First-principles data

SrLaTeSe (space group #160), (11-20) slab, 11.0 Å thick | HSE | calculated electronic band gap 0.0 eV
MgTiIrAl (space group #216), (110) slab, 8.8 Å thick | HSE12 | calculated electronic band gap 0.0 eV
MgHfPt2Sb2 (space group I-42d), (110) surface, 6.7 Å film | HISS | calculated electronic band gap 0.2 eV
RbZnI3 (space group #12), (001) slab, 5.8 Å thick | HSE | calculated electronic band gap 4.8 eV
Pb2OF2 (space group #137), (100) slab, 12.3 Å thick | HSE | calculated electronic band gap 4.3 eV
B2 VRu (space group #221), (110) slab, 16.8 Å thick | BLYP | calculated electronic band gap 0.0 eV; vs experiment: bulk VRu (CsCl type, Pm-3m): band gap 0 eV (a metal, no gap)
B19 MoRh (space group Pmma) | r2SCAN-L | calculated electronic band gap 0.0 eV; vs experiment: MoRh (phase not stated): band gap 0 eV (a metal, no gap)
Mg3Se2S (space group Cm) | HSE | calculated electronic band gap 3.7 eV
ordered Cd0.6Hg0.4S (space group #44) | HSE | calculated electronic band gap 1.3 eV
aluminium oxide (Al2O3) (space group #15), (010) slab, 11.5 Å thick | HSEsol | calculated electronic band gap 5.3 eV; vs experiment: bulk Al2O3 (α, R-3c): band gap 8.8 eV (direct)
IrRhCo2 (space group #119), (100) slab, 7.2 Å thick | GGA-PBEsol | calculated electronic band gap 0.0 eV
Cs2KNaAu2As2 (space group #6) | HSE | calculated electronic band gap 1.5 eV
Mg2PtSn (space group #123), (110) slab, 8.9 Å thick | r²SCAN | calculated electronic band gap 0.0 eV
LaAu2AgAl2 (space group P-3m1), (11-20) surface, 11.0 Å film | HISS | calculated electronic band gap 0.0 eV
tin(IV) selenide (SnSe2) (space group #166) | r²SCAN | calculated electronic band gap 0.8 eV; vs experiment: SnSe2 (P-3m1): band gap 1.03 eV
Cs2TlVSe4 (space group #121), (100) slab, 12.7 Å thick | HISS | calculated electronic band gap 2.7 eV